First-principles data

Calculations on Mg$_6$FeVO$_8$ (space group #65) with r²SCAN yield a Weiss temperature θ$_W$ of -332 K.